DFT results

crystal, case, theory, remark, anharmonic frequency (Morse estimate) [cm⁻¹]
amorphous SiO₂ surface with 4.1 OH groups per nm², "band of the O-H stretch of hydrogen-bonded OH bonded to Si (one mode per cell) at the reacting site after the step O-H* + O-MoCl4* → (O)2MoCl3* + HCl (earlier: MoCl5 binds at O-H and loses Cl as HCl), cell area 1.5 nm²", r2SCAN+rVV10, "such values missed their lab check in r2SCAN+rVV10; one small patch, and a learned potential made the glass; the product may have lower forms; rough for a hydrogen-bonded group", 3270